Task: estimate the SCAN result for the tetragonal SrH4N2 (001) surface (I4_1/amd) (13.6 Å film).
Answer: CBM depth below vacuum 1.66 eV

Q: What does DFT-r2SCAN give for the monoclinic YO2 (010) surface (C2/m) (7.4 Å film)?
A: The CBM depth below vacuum is 1.04 eV.

Task: estimate the r²SCAN+D3(BJ)-ATM result for the orthorhombic AgGaS2 (010) surface (Pna2_1) (11.9 Å film).
Answer: CBM depth below vacuum 4.08 eV

Q: What does HSEsol give for the orthorhombic CoAsS (010) surface (Pca2_1) (11.0 Å film)?
A: The CBM depth below vacuum is 4.61 eV.

Task: estimate the DFT-HSE06 result for the cubic FrK2As (110) surface (Fm-3m) (11.7 Å film).
Answer: CBM depth below vacuum 1.97 eV

Q: What does DFT-r2SCAN give for the orthorhombic Pb3Sn2Se5 (010) surface (Immm) (9.1 Å film)?
A: The CBM depth below vacuum is 3.61 eV.

Q: What does rev-vdW-DF2 give for V_Sn^× in a sheet of PdSnSe4 (36-atom cell)?
A: The CBM depth below vacuum is 5.07 eV.

Task: estimate the optPBE-vdW result for the cubic Zr3Al2O (001) surface (P4_132) (5.5 Å film).
Answer: CBM depth below vacuum 3.58 eV

Q: What does DFT-HSE06 give for the trigonal Mn2AlO6 (10-10) surface (P-31m) (8.1 Å film) (remark: doubtful)?
A: The CBM depth below vacuum is 5.94 eV.

Task: estimate the mBEEF result for the tetragonal Rb2TeCl6 (101) surface (I4/m) (11.8 Å film).
Answer: CBM depth below vacuum 3.57 eV

Q: What does HISS give for the hexagonal RbZnP (11-20) surface (P6_3/mmc) (6.1 Å film)?
A: The CBM depth below vacuum is 2.26 eV.

Task: estimate the r²SCAN+D3(BJ) result for a 2D sheet of orthorhombic HoSI (Pmmn) (1 layer).
Answer: CBM depth below vacuum 6.00 eV

Q: What does DFT-r2SCAN give for a (010)-cut slab of CsRbTlBi (about 9 Å thick (on the ordered crystal's own axes))?
A: The CBM depth below vacuum is 2.17 eV.

Q: What does HSEsol give for the tetragonal ordered Sc0.5Al0.5N (110) surface (P4/nmm) (10.8 Å film)?
A: The CBM depth below vacuum is 2.50 eV.

Task: estimate the DFT-PBEsol result for the (11-20) surface of Li2BaSrSb2 (P-3m1) (12.1 Å film).
Answer: CBM depth below vacuum 2.66 eV

Task: estimate the DFT-PBEsol result for the orthorhombic SrAu2SnS4 (010) surface (I222) (7.6 Å film).
Answer: CBM depth below vacuum 4.21 eV